Calculated properties

- α-cristobalite SiO2(101) with a single-silanol surface concentration of 4.9 × 10¹⁴ cm⁻², reaction O-Mg(C5H5)* + H2O2 → O-Mg(OOH)* + CpH (co-reactant's ligand exchange; following O-H* + MgCp2 → O-Mg(C5H5)* + CpH; the grafted Mg is bonded to one O and one OH of the surface), 1.63 nm² cell: HSE06-D3(BJ)//r2SCAN+rVV10 with a ωB97M-V cluster correction (remark: not checked against measurements) energy of adsorption of the unreacted species (exothermic taken as negative) -0.84 eV, energy of the separated products relative to the separated reactants -0.24 eV, net energy change for adsorption plus surface reaction, starting from separated reactants and excluding product desorption -0.96 eV, volatile by-product desorption energy 0.73 eV
- a-Ga-Zn-O (cation ratio Ga:Zn = 1:5), Zn atom (bonded to 4 O at 1.92 to 2.02 Å), defect-free, quenched sample 7: HSE06 on r2SCAN geometries (remark: such values missed their lab check; a learned potential made the glass) ⁶⁷Zn quadrupole coupling C_Q (eQV_zz/h) 25.7 MHz